Calculations on the (010) surface of TiTaAl6 (C2/m) (9.5 Å film) with PBEsol yield a surface formation energy of 2.09 J m⁻².
With PET-OMat-S (machine-learned potential), we obtain for a (100) slab of Pd2InSb (Pmn21) (3.9 Å thick film) a surface formation energy of 0.69 J m⁻².
Calculations on As substituting for S (site 2 of 2) in Cd3S2Se (P3m1) (1 in 8) with r2SCAN yield a lattice parameter a of 4.209 Å, a c-axis lattice parameter of 10.46 Å, a mean dopant-site bond length (CN = 4) of 2.611 Å and a change in average atomic volume of 0.958 %.
Calculations on the (110) surface of antifluorite Li2Se (Fm-3m) (12.8 Å film) with r2SCAN yield a surface formation energy of 0.51 J m⁻².